DFT results

Q: What does r2SCAN give for LiScF4 (space group Pbcn)?
A: The shear modulus G is 43 GPa and the elastic modulus is 108 GPa.

Task: estimate the r2SCAN result for MgNa₂O₈S₂ (011̄3) (space group No. 147).
Answer: specific surface energy 0.37 J m-2

Q: What does r2SCAN+rVV10 give for Rb₂Te₂ (0001) (space group No. 189)?
A: The specific surface energy is 0.29 J m-2.

Q: What does r2SCAN+rVV10 give for MgAlO(PO4) (space group P21/c)?
A: The net magnetic moment μ is 0.00 μB/atom.